crystal & system & functional & remark & result \\
\hline
isolated system of one neutral sulfur atom and one neutral krypton atom & lowest electronic state found, head-on collision, vs. center-of-mass energy & scalar-relativistic r2SCAN & not checked against measurements & r_min at 1 eV 2.357 Å; r_min at 3 eV 1.851 Å; r_min at 10 eV 1.571 Å; r_min at 30 eV 1.322 Å; r_min at 100 eV 1.039 Å; r_min at 300 eV 0.764 Å \\
gas-phase dissociation SiH2(OMe)⁺ → SiH2 + OCH3⁺ (rearranged) & - & ωB97M-V//ωB97X-D3(BJ) & not checked against measurements & E_diss at 0 K 3.84 eV \\
reaction AlFCl2⁺(g) → AlCl2⁺(g) + F(g) & - & ωB97M-V//ωB97X-D3(BJ) & not checked against measurements & E_diss at 0 K 2.70 eV \\
gas-phase dissociative ionization e⁻ + GaMe2(OH) → GaMe(OH)⁺ + CH3 + 2 e⁻ & - & ωB97M-V//ωB97X-D3(BJ) & not checked against measurements & thermochemical onset at 0 K 9.87 eV \\
rutile (titanium dioxide) & Cu on the Ti site, -2 charge state, S = 1/2, approximate C2h symmetry & r2SCAN on HSE06 geometries & - & summed spin population Σρ(Cu) 0.69 electrons; summed spin population Σρ(O) 0.33 electrons; summed spin population Σρ(Ti) -0.01 electrons \\
initially clean Ir(100) after adsorption of 13.6 H atoms per nm² & A = 1.18 nm² per surface cell & r2SCAN+rVV10 & this method missed its lab check on level shifts & work function 5.62 eV; work-function difference, modified minus unmodified surface -0.12 eV \\
electron-attachment-induced cleavage of vapor-phase SnF3Cl into neutral SnF3 and the atomic chlorine anion & - & r2SCAN-D4//ωB97X-D3(BJ) & not checked against measurements & thermochemical onset at 0 K -0.09 eV \\
amorphous-phase SiO2 & reaction Si-O + H2S → Si-SH + H-O of one molecule with one Si-O bond, minimum over the sampled bonds of this type & PBE0-D3(BJ) on r2SCAN+rVV10 geometries & barely checked against measurements; a learned potential made the glass; probably about 0.2 eV too low, to judge by coupled cluster on molecules & barrier height ΔE‡ relative to the infinitely separated molecule and glass 0.97 eV \\